First-principles data

## ordered MgZr0.5Ti0.5 (P4mm)
OFR2 results
formation energy per atom: 0.0 eV atom⁻¹

## Na2ZrCl6 (I4/m)
r2SCAN+D3(BJ)-ATM results
formation energy per atom: -2.1 eV atom⁻¹
experimental value: Na2ZrCl6 (P-3m1): formation enthalpy -1835 kJ/mol (298 K)